First-principles data

antiparallel bilayer of SnSe2 on ZrSe2 midway between AbC AcB and AbC BaC stacking, sites labeled bottom to top, uppercase for anions and lowercase for cations, strained to the same lattice parameter
functional: r²SCAN+rVV10
remark: not checked against measurements
stacking energy ΔE_stack relative to the AbC AcB registry: 20.68 meV per unit cell
spacing of the atomic planes bounding the van der Waals gap: 3.251 Å
dipole potential step (upper vacuum relative to lower vacuum): 25.6 mV

the aqueous equilibrium [Ru(HO2)(OH)3(H2O)2] ⇌ [Ru(HO2)(OH)4(H2O)]⁻ + H⁺, ligand, in any protonation state: peroxide
functional: r²SCAN-D4/SMD//B3LYP-D4 with no outer waters and a literature proton hydration energy
remark: the same calculation in ωB97M-V/SMD missed its lab check; the method's mean absolute error on like measurements is 4.0 log units
negative base-10 logarithm of the acid dissociation constant at 25 °C: 6.3

indium zinc oxide (amorphous, 1 In per 2 Zn), O atom (bonded to 1 In and 3 Zn; 2.98 Å from the defect) at an O vacancy (charge +2; the missing O was bonded to 2 In and 2 Zn; nearest metals In at 2.2 Å, Zn at 2.3 Å, Zn at 2.4 Å, In at 2.6 Å and Zn at 3.4 Å)
functional: LAK on r²SCAN geometries
remark: such values missed their lab check; a learned potential made the glass; includes a lasting rearrangement of the glass
electric quadrupole coupling constant C_Q of the O-17 nucleus: -3.50 MHz

MgO, substitutional Na impurity at the Mg site complexed with a substitutional B impurity at the Mg site, charge 0, Cs symmetry, local vibrational mode: the 3rd highest of 4, mostly of atoms other than the defect's B and Na
functional: RPBE at r²SCAN's lattice
remark: its lab check passed, but had no case like this
harmonic vibrational wavenumber: 833 cm^-1

amorphous InGaZnO4 cooled from the melt at 270 K/ps, nearest metal to an H on metal at interstitial H (charge -1)
functional: DFT-r2SCAN
remark: such values missed their lab check; a learned potential made the glass; some sites include a lasting rearrangement of the glass; most sites probably have a lower form
mean absolute ⁷¹Ga quadrupolar coupling constant C_Q over 12 sites where that atom is Ga: 18.5 MHz
minimum magnitude of C_Q(⁷¹Ga) over 12 such Ga sites: 6.3 MHz
max abs(C_Q) of ⁷¹Ga for 12 sites with Ga as that atom: 35.7 MHz
1σ variability of the ⁷¹Ga QCC magnitude (C_Q) among 12 Ga sites: 10.3 MHz
size of the quadrupole coupling C_Q of ⁷¹Ga (mean over the 5 sites where it's bonded to 3 O and 1 H): 25.9 MHz
size of the quadrupole coupling C_Q of ⁷¹Ga (mean over the 7 sites where it's bonded to 4 O and 1 H): 13.3 MHz

gas-phase reaction HfCl3(OAc) → HfCl3 + OAc
functional: a collision-limit estimate on ωB97M-V//PBE0-D3(BJ)
remark: not checked against measurements
upper bound on log10(k∞/s⁻¹) at 200 °C: -41.5
upper bound on log10(k∞/s⁻¹) at 300 °C: -30.9
upper bound on log10(k∞/s⁻¹) at 400 °C: -23.4

the aqueous cleavage of the Si-C bond of Si(CH2SiH3)2(OH)-CH2SiH3 (a cluster model of SiC or SiCO) by F⁻, 3 further explicit waters, etchant at 1 mol/L, an alternative to the lowest path found, direct path with no adduct
functional: r²SCAN-D4/SMD//B3LYP-D4
remark: this method missed its lab check
ΔG‡(25 °C, largest rise from reactants or any earlier minimum): 141.7 kJ mol⁻¹

AlN(0001), with NH2 on three in four of the top Al atoms and NH3 on the rest, etch step *Al + *NH2 + HCl(g) + H2O(g) → *Al-Cl + H2O(g) + NH3(g) (HCl turning NH2 into NH3, with H2O as the proton's relay), 1.00 nm² cell
functional: transition-state theory on HSE06-D3(BJ)//r²SCAN+rVV10
remark: not checked against measurements; the polar slab has an unscreened field
log10 of the rate constant (s⁻¹) from an intermediate at 25 °C: -9.8
log10 of the rate constant (s⁻¹) from an intermediate at 250 °C: 0.3
log10 of the rate constant (s⁻¹) from an intermediate at 600 °C: 5.7

EtOH adsorbed on hydroxylated wurtzite ZnO(0001), with 5.6 bridging OH per nm², coverage 0.92 per nm², reacted: split into C2H5O (on Zn) and H (on O), 1 O-H bond opened
functional: ωB97M-V//r²SCAN+rVV10
remark: not checked against measurements; the slab has an unscreened polarization field; other products may be lower
energy of reactive adsorption from the gas phase, negative for exothermic adsorption: -1.26 eV

SiH2I2(ads) → SiHI2(ads) + H(ads) on Si-terminated Mo3Si(110)
functional: rev-vdW-DF2
remark: it probably has a faster way to split
d_TS(Si-H), breaking bond: 2.18 Å
magnitude of the imaginary frequency at the transition state in the rigid-slab approximation: 521 cm^-1
net Bader charge of the adsorbate at the transition state: -0.56 e
ΔE_ZPE‡ for the forward reaction: -0.06 eV

reaction RuCp2* → Ru(Cp)* + (Cp)* on Ru(0001) precovered with 10.1 O per nm², 1.59 nm² surface supercell
functional: RPBE//rev-vdW-DF2
remark: DFT didn't follow the whole path; it binds differently on the clean surface; the clean surface's value is doubtful
change in transition-state energy from the clean surface, with both energies relative to the gas: 1.04 eV

the gas-phase oxidative addition Mo(CH2CHCH2)Cp(CO) + SiH2Cl2 → MoH(CH2CHCH2)(SiHCl2)Cp(CO)
functional: PW6B95-D3(BJ)//ωB97X-D3(BJ)
remark: the same calculation in ωB97M-V missed its lab check on transition metals' reaction enthalpies
Δ_rH(298 K): -154.2 kJ mol⁻¹